First-principles data

crystal	symmetry	system	theory	surface energy [J/m2]
Lu2TaS6(10-12) surface	P-31m, trigonal	-	r2SCAN+D4	0.2
Ta3VP4	Pmm2	(103) surface	GGA-PBEsol	2.5
Mn2Fe7Si3	P21/m	(010) surface	r²SCAN	1.9
TaAs2(1 0 -1) surface	C2/m, monoclinic	-	r²SCAN	1.1
LuCdAsSe(21-30) surface	P63mc, hexagonal	-	r2SCAN+rVV10	0.8
CoSn-type PtTl(10-12) surface	-	-	r2SCAN+rVV10	1.0
Hf6Pd16Ga7(3 1 1) surface	Fm-3m, cubic	-	r²SCAN	1.7
Rh3Al2S(0 0 1) surface	I4/mmm, tetragonal	-	r²SCAN	0.1
La4Te3(1 1 0) surface	I-43d, cubic	-	r2SCAN+rVV10	0.9
AuAlTe2(1 1 0) surface	I-42d, tetragonal	-	r2SCAN+rVV10	0.3
SrLaAlGeO6(01-15) surface	R3, rhombohedral	-	r²SCAN	1.3
NiPSe(0 0 1) surface	Pbca, orthorhombic	non-spin-polarized	r²SCAN	0.2